Simulation summary

At the GGA-PBEsol level, the (10-10) surface of AmCl3 [P63/m] (12.7 Å film) shows a surface energy of 0.14 J/m2. According to r2SCAN+rVV10, the (010) surface of PtPd2Cu [Cmcm] (7.7 Å film) (remark: doubtful: it includes the strain energy of another functional's geometry) has a surface energy of 2.10 J/m2. According to PET-OMat-S (machine-learned potential), the (100) surface of Ta2VO6 [P42/mnm] (4.8 Å film) (remark: not the ground state) has a surface energy of 1.01 J/m2. According to r²SCAN, the ZrGe3 (001) surface [Cmcm] (d_slab = 5.7 Å) has a surface energy of 1.14 J/m2. According to r²SCAN, the SrY4Se5 (110) surface [C2/m] (d_slab = 7.7 Å) has a surface energy of 0.95 J/m2. At the r²SCAN level, the BaMgBi2 (100) surface [P4/nmm] (d_slab = 7.0 Å) (remark: doubtful: it includes the strain energy of another functional's geometry) shows a surface energy of 0.69 J/m2. At the HSE level, the FrCuO (100) surface [Cmcm] (d_slab = 6.1 Å) shows a surface energy of 0.14 J/m2. According to r²SCAN, the Pd3Au2AgSn6 (100) surface [C2/m] (d_slab = 6.6 Å) has a surface energy of 0.92 J/m2.